{"compound": "amorphous In-Ga-Zn oxide (In:Ga:Zn = 3:2:1)", "system": "O atom (bonded to 1 In and 2 Ga; 2.92 Å from the defect) at interstitial H (charge -1; as H on metal; nearest metals Ga at 1.7 Å, In at 2.1 Å, In at 2.1 Å, In at 2.9 Å and Ga at 3.2 Å)", "method": "r²SCAN", "remark": "such values missed their lab check; a learned potential made the glass; usually not the lowest form at this charge", "¹⁷O quadrupole coupling constant (C_Q) [MHz]": 4.24, "EFG asymmetry parameter η": 0.62}
{"compound": "amorphous Ga-Zn oxide (Ga:Zn = 5:1)", "system": "O atom (bonded to 3 Ga; 3.65 Å from the defect) at interstitial H (charge -1; as H on metal; nearest metals Ga at 1.6 Å, Zn at 1.9 Å, Ga at 3.0 Å, Ga at 3.2 Å and Ga at 3.2 Å)", "method": "HSE06 on r2SCAN geometries", "remark": "such values missed their lab check; a learned potential made the glass; usually not the lowest form at this charge", "¹⁷O quadrupole coupling constant (C_Q) [MHz]": 6.25}
{"compound": "amorphous Ga-Zn oxide (Ga:Zn = 1:5)", "system": "O atom (neighbours Zn at 1.82 Å (which has 3 O), Zn at 1.98 Å (4 O), Zn at 2.03 Å (4 O), Zn at 2.03 Å (4 O); 3.03 Å from the defect) at an O vacancy (charge +2; the missing O was bonded to 5 Zn; nearest metals Zn at 2.3 Å, Zn at 2.3 Å, Zn at 2.4 Å, Zn at 2.6 Å and Zn at 2.7 Å)", "method": "LAK on r2SCAN geometries", "remark": "such values missed their lab check; a learned potential made the glass; includes a lasting rearrangement of the glass", "¹⁷O quadrupole coupling constant (C_Q) [MHz]": 3.04, "EFG asymmetry parameter η": 0.21}
{"compound": "amorphous In-Ga oxide (In:Ga = 1:5)", "system": "O atom (bonded to 2 In and 1 Ga; 2.67 Å from the defect) at an O vacancy holding two H (charge 0; as two H on metals; the missing O was bonded to 1 In and 2 Ga; nearest metals Ga at 1.6 Å, Ga at 2.1 Å, In at 2.4 Å, Ga at 3.2 Å and Ga at 3.6 Å)", "method": "LAK on r2SCAN geometries", "remark": "such values missed their lab check; a learned potential made the glass", "¹⁷O quadrupole coupling constant (C_Q) [MHz]": 5.44}